First-principles data

compound  space group  system  method  mean outward relaxation of the nearest neighbours around the defect [Å]  maximum displacement of a host atom from its unrelaxed position [Å]
monoclinic OsClBr$_3$  Cc  neutral vacant Os site, periodic cell with 30 atoms  r2SCAN+rVV10  -0.046  0.814